First-principles data

cubic Nb4SbSe8(001) slab in No. 216, 15.8 Å film by PBEsol -> specific surface energy 0.34 J/m2